DFT results

Compound, Symmetry, Case, Method, Remark, Result
HfNb2P, "Cmcm, No. 63", at 10 GPa, r²SCAN, -, lattice constant a 3.444 Å; lattice constant b 9.715 Å; lattice constant c 7.895 Å; density 9.938 g/cm³; mean distance to the nearest neighbour 2.551 Å; shortest distance from Hf to its first shell of neighbours 2.684 Å
Co2RuNi2Al5, "P4mm, No. 99", "-4.5% uniaxial strain along [001], other dimensions held", GGA-PBEsol, -, net moment 0.0 μB/atom
RbNaRuF6, P312, -, r²SCAN, -, largest spin moment on one atom 1.334 μB
carbon ditelluride (CTe2), "P42/mnm, No. 136", at 1.5 GPa, MS2, doubtful: the gap is so narrow that the bands may be inverted, hole mass (harmonic mean over directions) 0.348 m_e
RhNiCu3Al5, "P4mm, No. 99", "+2% biaxial strain in the (100) plane, other dimensions held", r2SCAN+SOC, -, density of states within about 0.2 eV of the Fermi level 0.304 states/eV per atom
V6AlSn, "Pm-3, No. 200", -, GGA-PBEsol, -, energy of formation -0.1 eV/atom
Cu4SnO5, "I4/m, No. 87", -, MACE-MPA-0 (machine-learned potential), -, bulk modulus 108 GPa
Cs4CdAs2, "R-3m, No. 166", -, BLYP+D3(BJ), -, mean electron mass 0.28 m_e
Cu2CdHfSe4, "Ama2, No. 40", -, GGA-PBEsol, -, volume 24 Å³/atom
WRu6Al5, Cmmm, -, r2SCAN+SOC, -, density of states within about 0.4 eV of the Fermi level 0.496 states/eV per atom
MgZr3N4, "I4/mmm, No. 139", -, r²SCAN, -, calculated band gap 0.0 eV
AgCo4MnSe8, F-43m, -, PET-OMat-S (machine-learned potential), -, bulk modulus 75 GPa
MnRuBr6, "C2/m, No. 12", "-2.4% biaxial strain in the (010) plane, other dimensions held", DFT-LDA, -, calculated band gap 0.0 eV
NiPd2Fe, "P4/mmm, No. 123", -1% biaxial strain in the (001) plane, HSE, -, calculated band gap 0.0 eV
hexagonal moly disilicide, -, -, HSE, -, calculated smallest direct gap 1.137 eV; median energy of the optical transitions 3.961 eV
Ruddlesden–Popper Sr4Cr3O10, -, "+1.6% biaxial strain in the (001) plane, other dimensions held", r²SCAN, not the ground state, calculated band gap 0.0 eV